Computed values

Ba2Au17 (space group R-3m)
functional: DFT (r2SCAN)
D_calc: 15.52 g/cm³
energy relative to competing phases: -2 meV/atom
cohesive energy (E_coh): 3.59 eV per atom
Fermi-level density of states: 0.18 per eV per atom

HoMn2PN (space group Cmcm)
functional: DFT (r2SCAN)
D_calc: 7.72 g/cm³
energy relative to competing phases: 15 meV/atom
Fermi-level density of states: 0.42 per eV per atom

hexagonal Al3CuSc3Ge2 (space group P-62m)
functional: DFT (r2SCAN)
D_calc: 4.56 g/cm³
energy relative to competing phases: -32 meV/atom
cohesive energy (E_coh): 4.52 eV per atom
Fermi-level density of states: 0.43 per eV per atom

tetragonal Ti5Te4 (space group I4/m)
functional: DFT (r2SCAN)
D_calc: 5.97 g/cm³
energy relative to competing phases: -83 meV/atom
cohesive energy (E_coh): 4.40 eV per atom
Fermi-level density of states: 0.52 per eV per atom